Computed values

Formula, Symmetry, Case, Method, Remark, Result
hexagonal La2O3, P-3m1, "vacancy of O, on the O site with 6 La neighbours at a mean 2.73 Å, net spin 0 μB at charge +2 and 1 μB at charge +1, in a metastable form at charge +2", HISS, -, "ΔQ in the one-dimensional configuration coordinate diagram (+2/+1) 3.90 amu^½ Å; max. atomic displacement, +2/+1 0.21 Å"
β-trisilicon tetranitride, "P63/m, no. 176", "silver at the silicon position, net spin 3 μB at charge 0 and 2 μB at charge -1", HSE06, -, "ΔQ in the one-dimensional configuration coordinate diagram (0/-1) 1.60 amu^½ Å; max. atomic displacement, 0/-1 0.12 Å"
alpha-aluminum(III) oxide, "R-3c, no. 167", "iridium at the aluminum position, net spin 2 μB at charge -2 and 1 μB at charge -3", HISS, one charge is never the lowest (negative U); the spin is unsure, "ΔQ in the one-dimensional configuration coordinate diagram (-2/-3) 10.70 amu^½ Å; max. atomic displacement, -2/-3 0.77 Å"
alpha-quartz silicon(IV) oxide, -, "gold interstitial, net spin 0 μB at charge +1 and 1 μB at charge 0", r2SCAN, one charge is never the lowest (negative U), "ΔQ in the one-dimensional configuration coordinate diagram (+1/0) 7.31 amu^½ Å; max. atomic displacement, +1/0 0.45 Å"
4H-carborundum, "P63mc, no. 186", "sulfur at the silicon position, on the quasi-cubic site of Si, net spin 1 μB at charge -1 and 0 μB at charge -2", r2SCAN, one charge would lose its carrier to a band, "ΔQ in the one-dimensional configuration coordinate diagram (-1/-2) 1.66 amu^½ Å; max. atomic displacement, -1/-2 0.34 Å"
zincite (zinc monoxide), -, "manganese at the zinc position, net spin 4 μB at charge +1 and 5 μB at charge 0", HSE06, -, "ΔQ in the one-dimensional configuration coordinate diagram (+1/0) 2.16 amu^½ Å; max. atomic displacement, +1/0 0.22 Å"
oxygen vacancy near the a-HfO2/a-InGa3Zn2O8 interface, -, "0.7 Å into the amorphous InGa3Zn2O8 from interface 2, at a site bonded to 1 Ga + 1 Hf + 1 Zn", HSE06, one site in one model; one charge is only metastable; the glass itself may hold the carrier; not converged with the cell's size; a lower structure may be missing; this method missed its lab check; includes rebonding, ΔQ = (Σ mi ΔR_i²)^½ between charge states +2 and 0 27.2 amu^½ Å
diamond cubic elemental silicon, "Fd-3m, no. 227", "zinc substitutional complexed with the hydrogen interstitial, net spin 1 μB at charge 0 and 0 μB at charge -1", HSE06, -, "ΔQ in the one-dimensional configuration coordinate diagram (0/-1) 1.30 amu^½ Å; max. atomic displacement, 0/-1 0.08 Å"